Calculated properties

Within DFT (PBE), the (110) surface of zinc-blende AlP [F-43m] (7.8 Å film) is found to have a surface energy of 0.88 J/m².
the GeSSeSn(11-20) surface [R3m, no. 160] (film thickness 6.0 Å) was studied in DFT-LDA, where its ionization energy equals 5.21 eV.
Neutral V_Ta in NbRu6Ta [P4/mmm, no. 123] (32 atoms per supercell, pure elements as reference) was studied in BLYP (remark: doubtful: it includes the strain energy of another functional's geometry), where its formation energy equals 2.38 eV.
LiNbO3-type FeGaO3 [R3c, no. 161] was studied in DFT (PBE) (remark: not the ground state), where its largest spin moment on one atom equals 4.029 μB. As measured, FeGaO3 (Pc2_1n, Pna21) has an ordered moment of 3.9 μB (for Fe, Fe1 site).
As_Ge (next to 3 Ge and 1 Si) in GeSi [Cm, no. 8] (-1% biaxial strain in the (10-10) plane (cubic {211}), 8.33% As substitution) was studied in DFT (r2SCAN), where its theoretical gap between filled and empty levels equals 0.000 eV.
As6B5Ga [Cm, no. 8] was studied in DFT (PBE), where its formation energy equals 0.05 eV per atom.
Neutral V_Cu in CuTi [P-6m2, no. 187] (36-site supercell, μ_Cu at the Cu-rich limit) was studied in PET-OMat-S (machine-learned potential), where its formation energy equals 1.20 eV.
The (001) surface of monoclinic CoSb2 [P21/c] (11.7 Å film) was studied in DFT (PBE), where its density of states within about 0.2 eV of the Fermi level equals 0.642 states/eV per atom.
A 2D sheet of 2H-tantalum disulphide (number of layers: 1) was studied in PBE+D3(BJ), where its density of states within about 0.2 eV of the Fermi level equals 0.743 states/eV per atom.
The (101) surface of BaCu2As2 [I4/mmm] (11.8 Å film) was studied in DFT (r2SCAN), where its density of states within about 0.2 eV of the Fermi level equals 0.461 states/eV per atom.
Within DFT (PBE), TiCrC2 [R-3m] is found to have a density of states within about 0.2 eV of the Fermi level of 0.495 states/eV per atom and a mean Fermi velocity of 2.806 10⁵ m/s.
The (0001) surface of Pt2Bi3Sb [R-3] (11.9 Å film) was studied in PET-MAD-S 1.6 (machine-learned potential), where its surface energy equals 0.96 J/m².
Within rev-vdW-DF2, Sb substituting for Si in LaRu2Si2 [I4/mmm] (10% Sb) is found to have a density of states within about 0.4 eV of the Fermi level of 0.470 states/eV per atom.
Within DFT (r2SCAN), the Fe3Sn(110) surface [Fm-3m, no. 225] (film thickness 8.4 Å) is found to have a magnetic moment of 1.99 μB per atom.
the CoCu(001) surface [Pmmn, no. 59] (film thickness 15.0 Å) was studied in PET-OMat-S (machine-learned potential), where its surface energy equals 1.80 J/m².
Neutral C_Si in CGe3Si4 [P-43m, no. 215] (simulation box of 64 atoms) was studied in DFT (r2SCAN), where its density of states within about 0.4 eV of the Fermi level equals 0.066 states/eV per atom.
the CTaW(11-20) surface [P3m1, no. 156] (film thickness 7.7 Å) was studied in DFT (PBEsol), where its surface energy equals 3.84 J/m².
Cl substituting for Se (site 2 of 3) in Ga4TeSe3 [P3m1] (1 in 12) was studied in PBE+D3(BJ), where its theoretical gap between filled and empty levels equals 0.000 eV and its theoretical widest gap near the Fermi level equals 0.336 eV.
Al substituting for Ge (next to 6 Co and 3 Ti) in Ti3Co3Ge2Si [P3] (1 in 6) was studied in rSCAN (remark: doubtful: it includes the strain energy of another functional's geometry), where its substitution energy equals 0.34 eV.
Within DFT (r2SCAN), Sn substituting for Pt in 1T-PtSe2 [P-3m1] (under +2.4% of biaxial strain in the (0001) plane, 1 in 9) is found to have a density of states within about 0.4 eV of the Fermi level of 0.250 states/eV per atom.
Fe_V in VO (vanadium(II) oxide) [I4/mmm, no. 139] (site fraction 1/16) was studied in DFT (PBE), where its spin polarisation near the Fermi level equals -21.65 % and its largest spin moment on one atom equals 3.129 μB.
Within hybrid DFT (HSE06), a sheet of Bi4Sb2Te9 is found to have an ionization energy of 5.41 eV.
Within DFT (PBEsol), neutral V_Ti (site 1 of 2) in NbO8Ti2W [Pm, no. 6] (24 atoms per supercell, pure elements as reference) (remark: doubtful: it includes the strain energy of another functional's geometry) is found to have a formation energy of 5.47 eV.
Li substituting for Fe in a sheet of FeS (25% Li) was studied in DFT (PBE) (remark: doubtful), where its work function equals 4.87 eV.
Cd_Tl (next to 1 As and 3 P) in AlAsPTl [R3m, no. 160] (site fraction 1/8) was studied in optB88-vdW (remark: doubtful: it includes the strain energy of another functional's geometry), where its substitution energy equals -0.49 eV.
Within HSEsol, the (11-20) surface of 2H-AgCoO2 [P63/mmc] (7.2 Å film) is found to have a theoretical band gap of 1.89 eV.
Within DFT (PBE), a 2D sheet of Bi2Sb2SeTe5 is found to have a lattice constant a of 4.327 Å, a lattice constant b of 7.494 Å, a mean distance to the nearest neighbour of 3.053 Å, a height between the outermost atoms of 7.487 Å and a mean distance from Te to its 3 nearest neighbours of 3.068 Å.
Au5Rb [P6/mmm, no. 191] was studied in DFT (r2SCAN) (remark: doubtful), where its density of states within about 0.4 eV of the Fermi level equals 0.217 states/eV per atom.
Neutral V_Ni (site 2 of 3) in Ge2Ni3Pt5Si6 [Pm, no. 6] (simulation box of 32 atoms) was studied in DFT (r2SCAN), where its density of states within about 0.4 eV of the Fermi level equals 0.288 states/eV per atom.
The (001) surface of Li2MnCoAs2 [P-4m2] (12.5 Å film) was studied in PET-OMat-S (machine-learned potential), where its surface energy equals 0.29 J/m².
Within DFT (r2SCAN), Bi2ClO7V2 [P1, no. 1] (mid pair) is found to have a net spin moment of the cell of 2 μB, a largest spin moment on one atom of 0.700 μB and an interaction energy of the pair (negative for attraction) of -0.073 eV.
Within DFT (PBE), neutral Ge_Te in a sheet of GaGeTe (gallium germanium telluride) (simulation box of 24 atoms) (remark: doubtful) is found to have an electron affinity of 4.53 eV.